Task: estimate the rev-vdW-DF2 result for NbWS4 (Pmma) (remark: doubtful).
Answer: density of states within about 0.4 eV of the Fermi level 0.432 states/eV per atom

Q: What does r2SCAN meta-GGA give for rhombohedral Mn3IrN (R-3m) (remark: not the ground state)?
A: The density of states within about 0.4 eV of the Fermi level is 0.681 states/eV per atom, the spin polarisation near the Fermi level is 7.94 % and the largest spin moment on one atom is 3.338 μB.